{"formula": "monoclinic SrRuO₅", "sg": "P2₁/c, monoclinic", "xc": "r2SCAN meta-GGA", "formation enthalpy [eV/atom]": -1.51}
{"formula": "monoclinic ZrSnS₄", "sg": "C2/m, monoclinic", "xc": "r²SCAN+rVV10", "formation enthalpy [eV/atom]": -1.01}